Calculated properties

| compound | space group | case | theory | remark | result |
|---|---|---|---|---|---|
| cubic PtTi3 | Pm-3n | - | TM | - | density of states within about 0.2 eV of the Fermi level 1.242 states/eV per atom |
| ε-Ti2N | P42/mnm | +3% shear strain between [110] and [001] | DFT-r2SCAN | - | density of states within about 0.2 eV of the Fermi level 0.454 states/eV per atom; energy relative to the unstrained cell 5.310 meV/atom; shear stress 4.609 GPa |
| orthorhombic HgPbSe4Sn2 | Cmmm | - | MGGAC | - | density of states within about 0.2 eV of the Fermi level 0.092 states/eV per atom |
| Ga4AlN2As3 | R3m | +2% biaxial strain in the (0001) plane | r2SCAN+D3(BJ) | - | density of states within about 0.2 eV of the Fermi level 0.060 states/eV per atom |
| CaCoSb2 | P4/nmm | at 8 GPa | OFR2 | - | density of states within about 0.2 eV of the Fermi level 0.505 states/eV per atom; spin polarisation near the Fermi level 10.32 %; largest spin moment on one atom 0.571 μB |
| monoclinic BiSnTe3 | P21/m | - | optB88-vdW | - | density of states within about 0.2 eV of the Fermi level 0.463 states/eV per atom |
| CoNiSi2 | P21 | +5.4% shear strain between [010] and [001] | LDA (VWN) | - | density of states within about 0.2 eV of the Fermi level 0.405 states/eV per atom |
| orthorhombic SSn3 | Pmm2 | +2% isotropic strain within the (001) plane | DFT-r2SCAN | doubtful: the k-mesh, or the interpolation on it, may be too coarse | density of states within about 0.2 eV of the Fermi level 0.349 states/eV per atom; mean Fermi velocity 8.274 10⁵ m/s |
| rhombohedral Ag2Co2Cu3 | R3m | under 9 GPa pressure | TM | - | density of states within about 0.2 eV of the Fermi level 0.539 states/eV per atom; spin polarisation near the Fermi level -45.59 %; largest spin moment on one atom 1.740 μB |
| tetragonal BCaPb2Ru2 | P4/mmm | - | DFT-r2SCAN | - | density of states within about 0.2 eV of the Fermi level 0.300 states/eV per atom |
| TiMoPbC | P63mc | - | DFT-r2SCAN | - | density of states within about 0.2 eV of the Fermi level 0.366 states/eV per atom |
| HfNi4Cd | F-43m | - | DFT-r2SCAN | - | density of states within about 0.2 eV of the Fermi level 0.678 states/eV per atom; shear modulus (Hill average) 83.81 GPa; Young's modulus (Hill average) 218.6 GPa; elastic constant C11 276.4 GPa; elastic constant C12 140.5 GPa; elastic constant C44 96.43 GPa |
| Pd7Cu2 | C2/m | - | DFT-PBEsol | - | density of states within about 0.2 eV of the Fermi level 1.313 states/eV per atom |
| Zr5Ni2Pt | P-4m2 | - | DFT-HSE06 | - | density of states within about 0.2 eV of the Fermi level 0.527 states/eV per atom |
| rhombohedral Pd3S5Se | R3 | +2% isotropic strain within the (0001) plane | DFT (LDA) | - | density of states within about 0.2 eV of the Fermi level 0.356 states/eV per atom |
| tetragonal BiTeU | P4/nmm | +1% isotropic strain within the (001) plane | rVV10 | - | density of states within about 0.2 eV of the Fermi level 1.379 states/eV per atom; spin polarisation near the Fermi level 84.39 %; largest spin moment on one atom 2.603 μB; energy relative to the unstrained cell 2.710 meV/atom; mean in-plane stress, positive in tension 1.321 GPa |